Calculated properties

| crystal | symmetry | theory | mean interband ε2 from 800 to 2500 nm |
|---|---|---|---|
| La₂Pd₁₅Ag₂ | R3̄m | DFT (r2SCAN) | 42 |
| BaAu₂AlSe₄ | I222 | r²SCAN+rVV10 | 5.8 |
| NiCu₅Au₄ | P4/mmm | DFT (r2SCAN) | 34 |
| PdAu₆Zn | I4/mmm | DFT (r2SCAN) | 14 |